DFT results

compound; space group; method; compression modulus [GPa]
Hg3WO5; P3m1; DFT (r2SCAN); 49